compound & symmetry & theory & result \\
\hline
Mg$_{3}$Pd$_{2}$Sn & Cmmm & r²SCAN & calculated electronic band gap E$_{g}$ with SOC included 0.00 eV \\
HfTiBi4 & I422 & r2SCAN+rVV10 & electric field gradient V$_{zz}$ at Hf -11.0 ×10²¹ V/m²; EFG asymmetry parameter η at the Hf site 0.00; magnitude of C$_{Q}$(Hf) 895 MHz; highest-frequency Hf NQR line 192 MHz; electric field gradient V$_{zz}$ at Ti -3.56 ×10²¹ V/m²; EFG asymmetry parameter η at the Ti site 0.00 \\